With optB88-vdW on rev-vdW-DF2 geometries, we obtain for an ordered monolayer of the alcohol C12H26O (R-OH → RO* + H*, R = dodecyl, H* on a surface anion) on bare Ga2O3(010) in its β phase (Γ = 2.91 molecules nm⁻², 2/cell) (remark: not checked against measurements; the uncoated surface has a lower, rebuilt form) a reaction energy per molecule (from the uncoated surface and the gas, negative if favourable) of -3.32 eV. Calculations on the platinum interstitial (Pt_i) in zinc-blende GaAs in No. 216 (net spin moment: 1 μB for charge +1, 0 μB for charge 0) with HISS (remark: such values missed their lab check) yield a relaxation energy (charge +1, from the geometry of charge 0) of 0.26 eV, a Huang Rhys factor (charge +1, from the geometry of charge 0) of 24, an effective phonon energy (charge +1, along the +1/0 configuration coordinate) of 11 meV, a relaxation energy (charge 0, from the geometry of charge +1) of 0.34 eV, a Huang Rhys factor (charge 0, from the geometry of charge +1) of 32 and an effective phonon energy (charge 0, along the +1/0 configuration coordinate) of 11 meV. Calculations on one F atom on free-standing monolayer 1H-WSe2 with two Se vacancies, one in each face and as close as they can be with rev-vdW-DF2 on r²SCAN+rVV10 geometries (remark: barely checked against measurements) yield a binding energy (at its deepest site, against the free atom, positive if bound) of 4.10 eV, an energy relative to ½ F2 (at its deepest site) of -2.92 eV and an energy relative to an adatom on the pristine sheet (at its deepest site) of -2.16 eV. With BEEF-vdW on rev-vdW-DF2 geometries, we obtain for an ordered monolayer of the phosphonic acid C12H27O3P (R-PO(OH)2 → RPO3* + H2, R = dodecyl) on bare Al(111) substrate (Γ = 4.84 molecules nm⁻², 1/cell) (remark: not checked against measurements; a thicker slab binds a little more weakly; the molecules pull a cation off the surface, and may etch it) a reaction energy per molecule (from the uncoated surface and the gas, negative if favourable) of -4.37 eV. With rev-vdW-DF2, we obtain for Ni/Si-terminated NiSi(010) with one Si atom in the outermost plane replaced by H (b < a < c setting, H off-centre in the vacancy, vacancy formation included) (remark: this method missed its lab check on pure metals) a substitution energy (H taken from gaseous ½ H2, Si returned to solid Si) of 0.59 eV and a segregation energy (from the like site 5.0 Å deep, negative if this site is favored) of -0.97 eV. With r²SCAN with semicore states, we obtain for a Zn atom (bonded to 4 O at 1.91 to 2.00 Å) (the higher in coupling of 2 such) in amorphous multicomponent oxide with In, Ga and Zn cations in a mole ratio of 2:1:2 (sample 5, generated by quenching, no defect introduced) (remark: such values missed their lab check; a learned potential made the glass) a quadrupole coupling C_Q of ⁶⁷Zn of -19.6 MHz. With r²SCAN on HSE06 geometries, we obtain for gallium-site magnesium next to a phosphorus monovacancy (Mg_Ga–V_P) in zinc-blende GaP in No. 216 (charge -3, spin 1/2, about Cs symmetry, nucleus: Mg with 3 P at 2.59 to 2.64 Å and 3 Ga at 2.80 to 2.95 Å, part of the defect, 2.94 Å from the atom with the most spin) a quadrupole coupling eQVzz/h of ²⁵Mg of -2.92 MHz and a net spin on the atom (in its Voronoi cell) of 0.063 electrons. Calculations on near-surface diffusion of O away from the bulk in Co/Si-terminated CoSi(100) (10.3 at./nm² of adsorbed O (8 per simulation cell), weakest-bound atom migrating from the deeper (2.15–4.3 Å) to the shallower (≤ 2.15 Å) subsurface region, most stable site in each, others as surface spectators) with RPBE on rescaled rev-vdW-DF2 geometries (remark: not checked against measurements; not the effective barrier, as the route passes a lower minimum that would trap the atom) yield an energy of the saddle point relative to the starting site (without zero-point energy) of 0.83 eV. With G0W0@ωB97X-D3(BJ)//ωB97X-D3(BJ), we obtain for gaseous SnEtCl3 (name: trichloro(ethyl)tin) (remark: not checked against measurements) a binding energy of occupied level 14 (counted from the highest, with levels of like energy grouped) of 25.0 eV and a binding energy of occupied level 15 (counted from the highest, with levels of like energy grouped) of 25.6 eV. With DFT (PBEsol), we obtain for RP-structured Ca4Zr3O10 ((001) film at +2% biaxial strain, space group Pc, the ideal Ruddlesden-Popper cell's axes a ≤ b, single domain at 0 K and fixed strain) (remark: not checked against measurements; the Ruddlesden-Popper cell can't hold tilts that may lower it; the cell is polar, so this may be a frozen ferroelectric's response) a lowest principal static permittivity of 22.9, a middle principal static permittivity of 33.9 and a highest principal static permittivity of 35.8. Calculations on polar orthorhombic (Pca21) Hf0.5Zr0.5O2 (clamped to the polar phase's (011) plane at +1% biaxial strain, in its own lowest orientation, one quasi-random Hf16Zr16O64 cell) with HSE06 on r²SCAN+rVV10 geometries (remark: not checked against measurements) yield a highest filled level relative to the polar Pca21 film's (aligned at the anions) of 0.00 eV and a lowest empty level relative to the polar Pca21 film's (aligned at the anions) of 0.00 eV. Calculations on an O vacancy next to 2 substitutional N on 2 neighboring O sites, near the interface of amorphous HfO2 on amorphous In2O3 (a-In2O3 side of interface 1, d = 1.3 Å) with HISS (remark: one site in one model; a nearby site is lower; a lower state of another sort isn't counted; a lower structure may be missing; the defect moves or rebonds away from this site; an unsure charge correction; not checked against measurements) yield a passivation reaction energy (negative if exothermic) exchanging atoms with N2 molecules and O2 molecules (Fermi level at mid-gap of amorphous In2O3) of 4.69 eV.